First-principles data

Formula & Space group & Case & Functional & Remark & Result \\
\hline
ordered Ga0.5Al0.5As & Cm, monoclinic & - & hybrid DFT (HSE06) & - & density of states within about 0.4 eV of the Fermi level 0.303 states/eV per atom \\
MgPt2In & P4/mmm, tetragonal & substitutional silver impurity at the platinum site, site fraction 1/16 & r²SCAN+rVV10 & - & density of states within about 0.4 eV of the Fermi level 0.312 states/eV per atom \\
MgZrAu6 & C2/m, monoclinic & - & DFT (LDA) & - & density of states within about 0.4 eV of the Fermi level 0.367 states/eV per atom \\
MoAl5 & C2/c, monoclinic & substitutional silicon impurity at the molybdenum site, site fraction 1/6 & DFT (LDA) & - & density of states within about 0.4 eV of the Fermi level 0.353 states/eV per atom \\
Fe4AlSi3 & P4/mmm & In substituting for Al, 1 in 4 & DFT (r2SCAN) & - & density of states within about 0.4 eV of the Fermi level 0.448 states/eV per atom \\
Hf2TaS3Se3 & - & substitutional vanadium impurity at the tantalum site in a sheet, dopant: V, 25% & v2-sregTM & - & density of states within about 0.4 eV of the Fermi level 0.354 states/eV per atom; spin polarisation near the Fermi level 13.72 %; net spin moment of the cell 2.138 μB; largest spin moment on one atom 1.847 μB \\
Zn4SnPbTe8 & Amm2, orthorhombic & - & DFT-PBEsol & - & density of states within about 0.4 eV of the Fermi level 0.263 states/eV per atom; energy of mixing from Zn2PbTe4 and Zn2SnTe4 in the I-42m structure 2.237 meV/atom \\
ScRu2CoGa4 & R-3m, rhombohedral & substitutional iridium impurity at the cobalt site, site fraction 1/4 & DFT (r2SCAN) & - & density of states within about 0.4 eV of the Fermi level 0.367 states/eV per atom \\
Mg3Ga & Pmmn, orthorhombic & substitutional aluminum impurity at the gallium site, site fraction 1/8 & r²SCAN+D3(BJ)-ATM & doubtful & density of states within about 0.4 eV of the Fermi level 0.369 states/eV per atom \\
Sc2PtSn & P21/m & - & hybrid DFT (HSE06) & doubtful: the average over energy may be far from the value at the Fermi level itself, and can even change the other way & density of states within about 0.4 eV of the Fermi level 0.206 states/eV per atom \\
AgCu2Al5 & Cm, monoclinic & substitutional germanium impurity at the aluminum site (next to 3 Ag, 5 Al and 5 Cu), site fraction 1/15 & DFT (LDA) & - & density of states within about 0.4 eV of the Fermi level 0.295 states/eV per atom \\
La2Zn4Al3Si & C222, orthorhombic & - & AM05 & - & density of states within about 0.4 eV of the Fermi level 0.287 states/eV per atom \\
HfCu2Al & P63/mmc & Si substituting for Al, 1 in 8 & vdW-DF3-opt1 & - & density of states within about 0.4 eV of the Fermi level 0.356 states/eV per atom \\
Ni5GaAs & P4/mmm, tetragonal & - & hybrid DFT (HSE06) & - & density of states within about 0.4 eV of the Fermi level 0.161 states/eV per atom \\
HfRhGe & P31m & neutral Rh-on-Hf antisite, 27-atom cell & DFT (r2SCAN) & - & density of states within about 0.4 eV of the Fermi level 0.503 states/eV per atom \\
Hf2AgS4 & Fd-3m, cubic & substitutional gold impurity at the silver site, dopant: Au, 12.5% & DFT (r2SCAN) & - & density of states within about 0.4 eV of the Fermi level 0.355 states/eV per atom \\